Simulation summary

* hydroxylated m-HfO2(-111) with 2.3 terminal and 2.3 bridging OH groups per nm², gain peak (mostly the O-C stretch of C bonded to Mo and O; the higher in wavenumber of 2 such) in the infrared difference spectrum (after less before, reacting groups only, field normal to the surface, 20 cm-1 line width) of the step Mo(CO)6 → Mo(CO)5* + CO, 1.3 nm² surface cell: r2SCAN+rVV10 (remark: such values missed their lab check in r2SCAN+rVV10; the product may have lower forms) band position (harmonic approximation) 1928 cm^-1
* gaseous HfCp2Cl⁺, singlet, cation of: chlorobis(cyclopentadienyl)hafnium: ωB97X-D3(BJ) Hirshfeld charge of the hafnium atom 0.71 e, charge on each cyclopentadienyl moiety by Hirshfeld partitioning 0.23 e, Hirshfeld charge of the chlorine atom -0.17 e
* aqueous [MoO3(C3H4O3)]²⁻, distorted trigonal bipyramidal, singlet, ligand bound by 1 alcohol O and 1 carboxyl O; ligand, in any protonation state: L-lactate: ωB97M-V/SMD//B3LYP-D4 with no outer waters Wiberg bond order from Mo to the ligand's alcohol O 0.63, Mo–O(carboxyl) Wiberg bond index 0.22, lowest molybdenum–oxido Wiberg bond order 1.44, WBI_max(Mo=O) 1.48
* Si2H6(a) → 2 SiH3(a) over Mo(111): harmonic transition-state theory on optB88-vdW//rev-vdW-DF2 (remark: the same calculation in rev-vdW-DF2 missed its lab check on barriers; it probably has a faster way to split) decadic logarithm of the forward rate coefficient in s⁻¹ at 200 °C 12.0, decadic logarithm of the forward rate coefficient in s⁻¹ at 300 °C 12.1, decadic logarithm of the forward rate coefficient in s⁻¹ at 400 °C 12.2, log10 of the site-normalized backward rate constant in s⁻¹ at unit coverages, 300 °C -12.8, log10 of the reactive sticking probability at 300 °C 0.0
* gaseous CH2F2⁺, doublet, cation of: difluoromethane: ωB97X-D3(BJ) ZPE 0.731 eV, harmonic frequency of the softest vibrational mode 599 cm^-1, largest harmonic wavenumber 2515 cm^-1
* formation of the F⁺ fragment ion from gaseous CrF2⁺ by neutral loss of CrF: ωB97M-V//ωB97X-D3(BJ) (remark: not checked against measurements) ΔE_diss(0 K) 12.82 eV
* hcp Ru(0001) / L12 Al3Lu(111) junction, lower crystal first, 13:3 ratio of surface cells, max. strain 2.3%, 16° between close-packed directions of adjacent crystals: PBEsol (remark: the same calculation in r2SCAN missed its lab check; an idealized interface) work of adhesion between the lower Ru and the upper Al3Lu 4.10 J/m2
* amorphous SiO2 bearing 4.1 OH groups per square nanometer, C atom (in a molecule with no bond to the surface; bonded to H and 2 C; one of 2 alike) of intact adsorbed pyrrole, coverage 0.69 × 10¹⁴ cm⁻²: r2SCAN+rVV10 (remark: one small patch, and a learned potential made the glass; the surface is metastable, as it has a lower form) C–H bond length 1.08 Å, d_min(C–C) 1.38 Å, length of the longest carbon–carbon bond 1.42 Å, vertical offset Δz from the highest non-H atom of the pre-adsorption surface 1.0 Å